According to DFT-r2SCAN, NH4AlGeO4 [I-4] has a m*_DOS,e of 0.47 mₑ, a m*_DOS,h of 5.73 mₑ, a smallest splitting between the lowest and next conduction bands near the conduction band minimum of 3.94 eV, an effective electron mass mn* in the direction of lowest mass of 0.48 mₑ, an electron effective mass in the heaviest direction of 0.48 mₑ and a splitting between the spin-up and spin-down conduction band minima of 0.00 eV.
At the DFT-r2SCAN level, the (111) surface of Hf3As4 [I-43d] (remark: perhaps lowered by a distortion) shows a surface energy per unit area of 0.95 J/m².
According to DFT-HSE06, Co4Cr2O9 [P321] has a phonon mean-free-path at a normalised accumulated thermal conductivity of 0.5 at 300 K (Peierls–Boltzmann equation, HSE06) of 148.7 nm and a four-phonon scattering fraction for heat-carrying phonons at 300 K (BTE, HSE06) of 1.1 %.
According to r²SCAN0, CsYO2 [P63/mmc] has a calculated minimum vertical gap between the valence and conduction bands of 5.56 eV, a ρ of 5.78 g/cm^3 and an E_hull (compound itself excluded from the hull) of -47 meV atom⁻¹.
At the DFT-r2SCAN level, the Ta2NbB2 (151) surface [Cmmm] shows a surface energy per unit area of 3.24 J/m².
According to perturbation theory (r²SCAN), BaMgCdSb2 [Pnma] (temperature: 600, bands: hse06, carriers: electrons, doping: 19) has an ε∞ used in AMSET of 11.6.
At the DFT-r2SCAN level, HfZr3O8 [P1] shows a ρ of 7.09 g/cm^3, an E_hull (compound itself excluded from the hull) of 18 meV atom⁻¹ and an atomization energy per atom of 7.59 eV/atom.
At the rev-vdW-DF2 level, CAsOF7 [P21/c] shows a total magnetic moment per atom of 0.00 Bohr magnetons per atom.
At the DFT-r2SCAN level, Ba4CaTiNb2O12 [Cm] shows a total magnetic moment per atom of 0.00 Bohr magnetons per atom.
According to DFT-r2SCAN, LuCoH3 [Cmcm] has an E_f of -0.53 eV/atom.
According to DFT-r2SCAN, CaZrO2 [P63/mmc] (temperature: 300) has a κph ∥ c (300 K, BTE, r2SCAN) of 20.38 W/(m K) and a r2SCAN lattice thermal conductivity to linear CTE ratio κL/α at 300 K of 3.27 MW/m.
At the r²SCAN+U level, AcMoO3 [Pnma] shows a maximum magnetic moment on an individual atom of 1.68 μ_B, a saturation magnetic polarisation Js of 0.00 T and an energy gain of the FM state over the most stable alternative spin configuration of -116 meV per magnetic atom.
At the HSEsol level, GaAlSb2 [P-4m2] shows an E_f of -0.24 eV/atom.
According to DFT-r2SCAN, Ba2Ta5Nb10O32 [R3] has an average volume per atom of 12.8 Å³ per atom.
At the DFT-r2SCAN level, Zr4Nb4Ni [Cmc21] shows a total magnetic moment per atom of 0.00 Bohr magnetons per atom.
According to r²SCAN+rVV10, Li2BiSbS4 [R-3m] has an E_f of -0.81 eV/atom.